{"formula": "polar orthorhombic (Pca21) ZrO2 with La on 12.5% of the cation sites and compensating vacancies on 3.12% of the O sites", "case": "(111) film at 0% biaxial strain, one quasi-random Zr28La4O62 cell", "xc": "HSE06 on r2SCAN+rVV10 geometries", "remark": "not checked against measurements; the polar phase is strongly distorted", "calculated band gap (counting any defect levels) [eV]": 5.16}
{"formula": "rutile TiO2 with 2 Al for Ti and 2 Ta for Ti in 8 formula units", "case": "lowest arrangement found, stress-free, space group Imma", "xc": "GGA-PBEsol", "remark": "not checked against measurements", "calculated band gap [eV]": 2.06}